cubic YPdAuIn (No. 216), neutral missing Pd atom (VPd), 32-atom simulation cell / r²SCAN+SOC / near-Fermi-level density of states (DOS, window half-width ≈ 0.4 eV) 0.474 states/eV per atom
D019 Ti3Sn (P63/mmc), Pb substituting for Sn, 25% Pb / PBEsol+DMFT / maximum dynamically screened moment of a d shell in the paramagnetic state 0.284 μB / largest equal-time local magnetic moment of any d shell 1.700 μB
monoclinic Ag5Al7 (No. 6) / vdW-DF3-opt2 / near-Fermi-level density of states (DOS, window half-width ≈ 0.4 eV) 0.325 states/eV per atom
orthorhombic Fe2NiPt4In (No. 69) / r²SCAN / density 15.14 g/cm³ / ⟨dNN⟩ 2.649 Å / cell length a 7.540 Å / cell length b 7.858 Å / lattice parameter c 15.78 Å / average bond length from Fe to its 12 closest atoms 2.718 Å
rhombohedral TiW (No. 146) / HSE06 / near-Fermi-level density of states (DOS, window half-width ≈ 0.4 eV) 0.585 states/eV per atom
tetragonal LaGa6Al (No. 123), neutral H in an interstitial position (H_{i}), 32-atom cell, chemical potentials of the pure elements / r²SCAN / formation enthalpy 0.90 eV
Sc3O (R-3c), La substituting for Sc, 1 in 24 / r²SCAN+D3(BJ)+SOC / energy of substitution 0.83 eV
orthorhombic Mg2InAsN4 (No. 31) / PET-OMat-S (machine-learned potential) / formation energy -0.40 eV per atom
rhombohedral Cs4BeP2 (11-20) surface (No. 166), 6.0 Å slab / r²SCAN+SOC / ionization potential 1.56 eV
Ti3CN2 (Cmcm) / LDA / near-Fermi-level density of states (DOS, window half-width ≈ 0.4 eV) 0.354 states/eV per atom
tetragonal TbAu2Si2 (100) surface (No. 139), 4.2 Å slab / PBEsol / net magnetization 1.16 μB per atom
tetragonal In4NPAs2 (No. 111), neutral missing As atom (VAs), 32-atom simulation cell / HSE06 / near-Fermi-level density of states (DOS, window half-width ≈ 0.4 eV) 0.142 states/eV per atom
monoclinic Ba2BiTaO6, Cs on the Ba site (CsBa), site fraction 1/6 / PET-OMAD-S (machine-learned potential) / energy of substitution 3.05 eV
monoclinic Ba4SbBr5 (No. 12), Cl on the Br site (ClBr) (3-fold site), site fraction 1/15 / r²SCAN / cell length a 19.74 Å / cell length b 4.981 Å / lattice parameter c 8.552 Å / mean distance between the dopant and its 3 nearest neighbours 3.065 Å / atomic volume change ΔΩ/Ω0 -0.391 %
monoclinic Cs2Tl3I2Br3 (No. 12) / optB88-vdW (remark: doubtful: it includes the strain energy of another functional's geometry) / excess enthalpy over a mechanical mixture of C2/m Cs2Tl3I5 and C2/m Cs2Tl3Br5 8.231 meV atom⁻¹
beta-Al2TiO5 (No. 63), Se on the Al site (SeAl), site fraction 1/12 / BEEF-vdW (remark: doubtful: it includes the strain energy of another functional's geometry) / energy of substitution 8.93 eV
cinnabar-type HgO, Ir on the Hg site (IrHg), doped with 8.33% iridium / rVV10 (remark: doubtful: the moment doesn't fit the electron count, so bands are partly filled on this k-mesh) / total spin magnetic moment of the cell 1.232 μB / maximum local spin moment 0.686 μB
orthorhombic Y2BiSbO8 (010) surface (No. 65), 3.6 Å slab / HSE06 / conduction band minimum below the vacuum level 4.89 eV
rhombohedral LaYGeSe (11-20) surface (No. 160), 4.2 Å slab / HSE06 / calculated minimum direct band gap 1.071 eV
CuSbTe (Pnma) / PBEsol+SOC / calculated occupied-unoccupied gap 0.000 eV
tetragonal Ba4Bi2O (100) surface (No. 107), 10.4 Å slab / HSE06 / conduction band minimum below the vacuum level 1.83 eV
Si7Ge3Sn4 (P1), neutral Sn-on-Ge antisite (next to 4 Sn), 28-atom cell, from the pure elements / HSE06 (remark: doubtful: it includes the strain energy of another functional's geometry) / formation enthalpy 0.36 eV
double perovskite LiLa2RuO6, neutral H in an interstitial position (H_{i}), 40-atom simulation cell / r²SCAN (remark: not the ground state) / maximum host-atom displacement Δr_max 0.323 Å
monoclinic NbPd (No. 12) / r²SCAN+SOC / volume 16.4 Å³/atom